* PoTe3Cl4 [Cm]: rev-vdW-DF2 (remark: doubtful: it includes the strain energy of another functional's geometry) E_f -0.47 eV/atom